r2SCAN predicts that the (001) face of Hf4LiTe8 in C2/m, no. 12 has a surface energy per unit area of 0.12 J/m^2.